DFT results

With rev-vdW-DF2//r2SCAN+rVV10, we obtain for the reaction PH3(g) → PH2* + H* (dissociative adsorption; PH2 goes to the Ga rest atom and H to the Ga adatom) at an adatom and the nearest rest atom (bare Ga and bare Ga) on clean GaN(0001)-2×2 with Ga adatoms (1.05 nm² cell) (remark: not checked against measurements) a ΔE_ads before reaction (negative if bound) of -1.07 eV and an energy of the product relative to the separated reactants of -1.45 eV.
Calculations on missing O atom with 2 F atoms added, near the boundary of amorphous HfO₂ on amorphous InGaZnO₄ (depth in a-InGaZnO₄ = 6.3 Å, relative to interface 1) with DFT (r2SCAN) (remark: one site in one model; a nearby site is lower; a lower state of another sort isn't counted; a lower structure may be missing; not checked against measurements) yield a dissociation energy into 2 separate interstitial F atoms 5.0 Å into amorphous InGaZnO₄ (positive if bound), Fermi level at the valence band maximum of amorphous InGaZnO₄ of 2.53 eV, a BE (positive if bound) vs. 2 separate interstitial F 5.0 Å into a-InGaZnO₄, EF at the a-InGaZnO₄ gap centre of 2.53 eV and a binding energy, positive = bound, referenced to 2 separate F interstitial atoms 5.0 Å into the amorphous InGaZnO₄, at EF = EC(a-InGaZnO₄) of 2.53 eV.